{"formula": "HfTi3C2Sb2", "sg": "P3m1, trigonal", "xc": "r²SCAN", "shear modulus G [GPa]": 53.5, "E [GPa]": 143, "ν": 0.34, "density ρ [g/cm^3]": 7.88, "bulk modulus [GPa]": 147, "universal anisotropy factor AU": 2.9}
{"formula": "Sr2Cu3Ge", "sg": "Fmmm, orthorhombic", "xc": "r²SCAN", "DOS(EF) [per eV per atom]": 0.44}
{"formula": "Fe3Ni2", "sg": "Pmna, orthorhombic", "xc": "r²SCAN", "ΔHf [eV per atom]": -0.01}
{"formula": "Li2Fe(AsO4)(CO3)", "sg": "P2_1/m, monoclinic", "xc": "r²SCAN+U", "mean Bader effective charge QB of Li [e]": 0.93, "mean Bader effective charge QB of Fe [e]": 1.96, "mean Bader effective charge QB of C [e]": 2.36, "mean Bader effective charge QB of As [e]": 2.87, "mean Bader effective charge QB of O [e]": -1.29}
{"formula": "Ti4C3Sb", "sg": "P6_3/mmc, hexagonal", "xc": "r²SCAN", "per-atom electron population of the occupied Sb(5p) states": 3.5}
{"formula": "NbV2W2", "sg": "R-3m, rhombohedral", "xc": "r²SCAN", "absorption cross section per unit volume of a small sphere in water from 400 to 700 nm [μm²/μm³]": 12, "absorption cross section per unit volume of a small sphere in water from 700 to 1350 nm [μm²/μm³]": 4.1}
{"formula": "Y6AlS4", "sg": "Cmcm, orthorhombic", "xc": "r²SCAN", "imaginary part of the interband dielectric function at 0.5 eV": 61, "imaginary part of the interband dielectric function at 0.75 eV": 39, "imaginary part of the interband dielectric function at 1 eV": 29, "imaginary part of the interband dielectric function at 1.25 eV": 23, "imaginary part of the interband dielectric function at 1.5 eV": 16, "imaginary part of the interband dielectric function at 2 eV": 10}
{"formula": "TiTa3Mo", "sg": "Cm, monoclinic", "xc": "r²SCAN", "resistivity × MFP, worst axis [×10⁻¹⁶ Ω m²]": 10.1}
{"formula": "CaAu6Sn", "sg": "P-1, triclinic", "xc": "r²SCAN", "Bader volume averaged over Ca sites [Å3]": 12.8, "Bader volume averaged over Au sites [Å3]": 22.0, "Bader volume averaged over Sn sites [Å3]": 18.5}
{"formula": "NaBi2Sb3O11", "sg": "Pn-3, cubic", "xc": "r²SCAN", "band gap pressure coefficient [meV/GPa]": 45.4, "computed band-gap deformation potential dE_g/d ln V [eV]": -5.65, "computed V(∂Eg^dir/∂V) [eV]": -5.41, "bulk modulus [GPa]": 125}
{"formula": "Co2P2O7", "sg": "P-1", "xc": "r²SCAN+U", "bulk modulus B0 [GPa]": 141}
{"formula": "C8H12N12", "sg": "P2_1/c, monoclinic", "xc": "r²SCAN+rVV10", "stiffness matrix element C11 [GPa]": 29.8, "stiffness matrix element C12 [GPa]": 13.4, "stiffness matrix element C13 [GPa]": 10.6, "stiffness matrix element C22 [GPa]": 18.6, "stiffness matrix element C23 [GPa]": 11.2, "stiffness matrix element C33 [GPa]": 17.6}
{"formula": "CaMg3Ag", "sg": "Cmmm, orthorhombic", "xc": "r²SCAN", "Ca 3d contribution to N(EF) in states per eV per Ca atom": 0.67, "Ag 4d contribution to N(EF) in states per eV per Ag atom": 0.023}
{"formula": "BaSrAuGe3", "sg": "Fmmm, orthorhombic", "xc": "r²SCAN", "absorption cross section per unit volume of a small sphere in water from 400 to 700 nm [μm²/μm³]": 12, "absorption cross section per unit volume of a small sphere in water from 700 to 1350 nm [μm²/μm³]": 6.5}
{"formula": "RbPuSnCl6", "sg": "P312, trigonal", "xc": "r²SCAN+rVV10", "electron effective mass mn* (density of states) [mₑ]": 24, "NC (300 K) [cm⁻³]": 2.9e+21, "energy difference from the first conduction band to the next with the same spin [eV]": 0.00, "spin splitting between the conduction band edges [eV]": 1.64, "valence-band density-of-states effective mass [mₑ]": 23, "effective valence band density of states (300 K) [cm⁻³]": 2.7e+21}
{"formula": "TaV2P", "sg": "Cmcm", "xc": "r²SCAN", "electric field gradient Vzz at Ta [×10²¹ V/m²]": -9.59, "Ta-site field-gradient asymmetry parameter": 0.19, "Ta NQCC (absolute value) [MHz]": 735, "position of the highest-frequency peak in the tantalum NQR spectrum [MHz]": 157, "electric field gradient Vzz at V [×10²¹ V/m²]": -2.52, "V-site field-gradient asymmetry parameter": 0.42}
{"formula": "LuFe4Cm3O12", "sg": "Pm, monoclinic", "xc": "r²SCAN+U", "electric field gradient Vzz at Lu [×10²¹ V/m²]": -17.5, "Lu-site field-gradient asymmetry parameter": 0.56, "Lu NQCC (absolute value) [MHz]": 1473, "position of the highest-frequency peak in the lutetium NQR spectrum [MHz]": 305}
{"formula": "L21 Co2MnAl", "xc": "r²SCAN", "imaginary part of the interband dielectric function at 0.5 eV": 56, "imaginary part of the interband dielectric function at 0.75 eV": 30, "imaginary part of the interband dielectric function at 1 eV": 23, "imaginary part of the interband dielectric function at 1.25 eV": 20, "imaginary part of the interband dielectric function at 1.5 eV": 20, "imaginary part of the interband dielectric function at 2 eV": 15}
{"formula": "Rb2TlBr5", "sg": "I4mm, tetragonal", "xc": "r²SCAN+rVV10", "computed VBM–CBM gap [eV]": 1.51}
{"formula": "Ba2Rh3", "sg": "Fdd2", "xc": "r²SCAN", "μ_0M_s [T]": 0.041, "spin polarization at the Fermi level [%]": -20}
{"formula": "Rb3Sn2(SO4)2Cl3", "sg": "C2/m, monoclinic", "xc": "r²SCAN", "band gap pressure coefficient [meV/GPa]": -85.5, "computed band-gap deformation potential dE_g/d ln V [eV]": 1.72, "computed V(∂Eg^dir/∂V) [eV]": 1.69, "bulk modulus [GPa]": 20.1}
{"formula": "Ag5Br2F5", "sg": "P-1, triclinic", "xc": "r²SCAN", "me* at 10° from c [mₑ]": 1.3, "effective electron mass at 13° to the [110] direction [mₑ]": 4.8, "electron effective mass at 20° from the normal to the bc plane [mₑ]": 23}
{"formula": "Pb2YSbO6", "sg": "C2/c", "xc": "r²SCAN", "per-atom electron population of the occupied Sb(5s) states": 0.7, "antimony 5s band centre (filled states only, valence band top at zero) [eV]": -7.86, "per-atom electron population of the occupied Sb(5p) states": 1.1, "antimony 5p band centre (filled states only, valence band top at zero) [eV]": -4.57, "per-atom electron population of the occupied O(2p) states": 5.0, "oxygen 2p band centre (filled states only, valence band top at zero) [eV]": -2.25}
{"formula": "Cu2Au7", "sg": "P-62m, hexagonal", "xc": "r²SCAN", "minimum copper–gold bond distance d_min [Å]": 2.65, "smallest gold–gold separation d_min [Å]": 2.82}